Calculated properties

When Bi2 Cu3 K1 Rb2 (No. 166) is calculated with DFT-PBEsol (remark: doubtful), the electron band mass is 0.43 m_0.
We ran rSCAN on Ga2TeSe (P-6m2) and found that its electron band mass is 0.13 m_0.
We ran TASK on O8 S1 Se1 Te2 (No. 8) (uniaxial strain ∥ [010]: -0.5%) and found that its electron band mass is 0.63 m_0.
When C18H8N4O2 (No. 12) (at p = 1 GPa) is calculated with DFT (LDA) (remark: doubtful), the electron band mass is 1.14 m_0.
When O4 Rb3 Re1 (No. 44) (lattice fixed to that of Cs3ReO4) is calculated with DFT-PBEsol (remark: doubtful), the electron band mass is 2.04 m_0.
When Co1 H6 Rb3 (No. 225) (under biaxial strain of +2.4% in the (111) plane) is calculated with DFT-PBEsol, the electron band mass is 0.68 m_0.
When O8 P1 Sb1 Sc2 (No. 65) is calculated with r2SCAN+rVV10, the electron band mass is 0.40 m_0.
When Sc3Ga2Al3P8 (Cmm2) (+1.6% biaxial strain in the (001) plane, other dimensions held) is calculated with TPSS, the electron band mass is 0.35 m_0.
We ran DFT (LDA) on Cd4ZnS5 (I-4m2) and found that its electron band mass is 0.12 m_0.
When La2GeBr2 (R-3m) is calculated with r2SCAN+rVV10, the electron band mass is 0.42 m_0.
We ran DFT-PBEsol on Ga1 In1 O4 Sr1 (No. 74) (lattice fixed to that of BaInGaO4) and found that its electron band mass is 0.26 m_0.
When 15R-carborundum (No. 160) (+1.5% [11-20]/[1-100] shear strain) is calculated with BLYP, the electron band mass is 0.37 m_0. Experimentally, unstrained SiC (15R, R3m) has an electron mass of 1 m_e.
When C2Cl4N3P (Cmcm) is calculated with MS0 (remark: doubtful), the electron band mass is 5.29 m_0.
When K1 Li2 Na2 Rb3 Te4 (No. 42) is calculated with DFT-PBEsol, the electron band mass is 0.22 m_0.
When Hf1 S7 Se1 Sn3 (No. 160) is calculated with DFT-PBEsol, the electron band mass is 0.41 m_0.
When C6H8FNS2 (No. 76) is calculated with r2SCAN+D3(BJ)-ATM (remark: doubtful), the electron band mass is 5.80 m_0.